orthorhombic beryllium mercury zinc selenide BeHgZnSe₃ [Imm2] / DFT-HSE06 (remark: without LO-TO splitting) / top zone-centre optical mode 494 cm^-1